a collision-limit estimate on ωB97M-V//PBE0-D3(BJ) with Lindemann falloff gives the gas-phase reaction IrH(PF3)4 → Ir(PF3)4 + H (remark: not checked against measurements) a log10(k_max / s⁻¹) at 300 °C in 100 Pa N₂, with k_max an upper bound on the rate constant of -14.3.